According to HISS, sodium at the hafnium position in monoclinic HfO$_2$ (net spin 1 μB at charge 0 and 0 μB at charge -1, in a metastable form at charge -1) (remark: one vibration describes it poorly; such barriers missed their lab check, and real ones can be far lower) has a Marcus barrier for electron capture in charge state 0 of 1.04 eV.

According to HISS, Sb on N's site in wurtzite GaN (space group P63mc) (net spin 2 μB at charge +2 and 1 μB at charge +1) (remark: the spin is unsure; such barriers missed their lab check, and real ones can be far lower) has a Marcus barrier for hole capture in charge state +1 of 0.02 eV.

At the r2SCAN meta-GGA level, As on O's site in β-Ga2O3 (space group C2/m) (on the O site with 4 Ga neighbours at a mean 2.01 Å, net spin 0 μB at charge +5 and 1 μB at charge +4) (remark: it has rearranged away from the named sites; the same atoms are lower as another defect; one charge is never the lowest (negative U); an unsure charge correction; the host also self-traps holes; from an extrapolated curve; such barriers missed their lab check, and real ones can be far lower) shows a Marcus barrier for hole capture in charge state +4 of 0.01 eV.

According to r2SCAN meta-GGA, gold at an interstitial site in 4H-SiC (net spin 0 μB at charge +1 and 1 μB at charge 0, in a metastable form at charge +1) (remark: one charge is never the lowest (negative U); such barriers missed their lab check, and real ones can be far lower) has a Marcus barrier for electron capture in charge state +1 of 0.07 eV, a classical hole-capture energy barrier from the crossing of the configuration-coordinate curves, initial charge 0 of 0.76 eV and a Marcus barrier for hole capture in charge state 0 of 0.28 eV.

At the r2SCAN meta-GGA level, a vacancy–carbon defect pair ($\mathrm{V_{Si}}$–$\mathrm{C_{Si}}$) in zinc-blende SiGe (space group No. 216) (an ordered alloy, net spin 0 μB at charge 0 and 1 μB at charge -1) (remark: the same atoms are lower as another defect; the spin is unsure; the carrier changes its orbital on the way; such barriers missed their lab check, and real ones can be far lower) shows a Marcus barrier for electron capture in charge state 0 of 0.42 eV.

At the HSE06 hybrid DFT level, a bismuth-vacancy complex ($\mathrm{V_{Si}}$–$\mathrm{Bi_{Si}}$) in diamond cubic Si (net spin 2 μB at charge +1 and 1 μB at charge 0) (remark: the spin is unsure; may be a broken-symmetry spin state; other motions may carry the capture; such barriers missed their lab check, and real ones can be far lower) shows a Marcus barrier for electron capture in charge state +1 of 2.28 eV.

According to r2SCAN meta-GGA, palladium at the silicon position in beta-Si$_3$N$_4$ (space group No. 176) (net spin 3 μB at charge -1 and 2 μB at charge -2) (remark: the spin is unsure; such barriers missed their lab check, and real ones can be far lower) has a Marcus barrier for electron capture in charge state -1 of 1.58 eV and a Marcus barrier for hole capture in charge state -2 of 0.92 eV.

According to HISS, a fluorine substitutional in cubic diamond (C) (net spin 2 μB at charge -1 and 1 μB at charge -2) (remark: such barriers missed their lab check, and real ones can be far lower) has a Marcus barrier for electron capture in charge state -1 of 0.11 eV.

According to r2SCAN meta-GGA, Ge on N's site in wurtzite AlN (space group P63mc) (net spin 0 μB at charge +5 and 1 μB at charge +4) (remark: one charge is never the lowest (negative U); an unsure charge correction; the carrier changes its orbital on the way; one vibration describes it poorly; such barriers missed their lab check, and real ones can be far lower) has a Marcus barrier for electron capture in charge state +5 of 1.05 eV, a classical hole-capture energy barrier from the crossing of the configuration-coordinate curves, initial charge +4 of 0.30 eV and a Marcus barrier for hole capture in charge state +4 of 0.11 eV.

At the DD-r2SCAN level, a silicon vacancy in zircon-type HfSiO$_4$ (net spin 1 μB at charge -3 and 0 μB at charge -4, in a metastable form at charge -3) (remark: one charge is never the lowest (negative U); an unsure charge correction; the carrier changes its orbital on the way; such barriers missed their lab check, and real ones can be far lower) shows a Marcus barrier for hole capture in charge state -4 of 0.64 eV.

At the HISS level, chromium at the aluminum position in corundum (Al$_2$O$_3$) (net spin 3 μB at charge 0 and 4 μB at charge -1) (remark: the carrier changes its orbital on the way; such barriers missed their lab check, and real ones can be far lower) shows a Marcus barrier for electron capture in charge state 0 of 0.27 eV.

At the HSE06 hybrid DFT level, a sulfur substitutional in diamond-cubic Ge (net spin 0 μB at charge +2 and 1 μB at charge +1) (remark: such barriers missed their lab check, and real ones can be far lower) shows a Marcus barrier for electron capture in charge state +2 of 2.30 eV, a classical hole-capture energy barrier from the crossing of the configuration-coordinate curves, initial charge +1 of 0.60 eV and a Marcus barrier for hole capture in charge state +1 of 0.67 eV.

At the r2SCAN meta-GGA level, an oxygen divacancy ($\mathrm{V_{O}}$–$\mathrm{V_{O}}$) in InGaZnO$_4$ (space group No. 10) (with its cations ordered, on the O site with 3 In + 1 Zn neighbours at a mean 2.12 Å and the O site with 3 In + 1 Zn neighbours at a mean 2.12 Å, net spin 1 μB at charge +1 and 0 μB at charge 0, in a metastable form at charge 0) (remark: one charge is never the lowest (negative U); one charge would lose its carrier to a band; from an extrapolated curve; such barriers missed their lab check, and real ones can be far lower) shows a Marcus barrier for electron capture in charge state +1 of 0.33 eV and a Marcus barrier for hole capture in charge state 0 of 0.32 eV.

According to r2SCAN meta-GGA, phosphorus at the oxygen position in α-quartz SiO$_2$ (net spin 0 μB at charge +3 and 1 μB at charge +2) (remark: it has rearranged away from the named sites; one charge is never the lowest (negative U); a lower electronic state was found; an unsure charge correction; one vibration describes it poorly; such barriers missed their lab check, and real ones can be far lower) has a Marcus barrier for electron capture in charge state +3 of 2.05 eV, a classical hole-capture energy barrier from the crossing of the configuration-coordinate curves, initial charge +2 of 0.64 eV and a Marcus barrier for hole capture in charge state +2 of 0.41 eV.

According to HSE06 hybrid DFT, Co on Zr's site in monoclinic ZrO2 (space group P21/c) (net spin 4 μB at charge -1 and 3 μB at charge -2) (remark: the host also self-traps holes; such barriers missed their lab check, and real ones can be far lower) has a Marcus barrier for hole capture in charge state -2 of 0.30 eV.

According to DD-r2SCAN, gallium at the phosphorus position in zinc-blende InP (net spin 0 μB at charge +4 and 1 μB at charge +3, in a metastable form at charge +3) (remark: it has rearranged away from the named sites; one charge is never the lowest (negative U); other motions may carry the capture; such barriers missed their lab check, and real ones can be far lower) has a Marcus barrier for electron capture in charge state +4 of 0.62 eV.